ZrHfN<sub>2</sub> (space group P-6m2)
functional: AM05
remark: doubtful
⟨v<sub>F</sub>⟩: 4.950 10⁵ m/s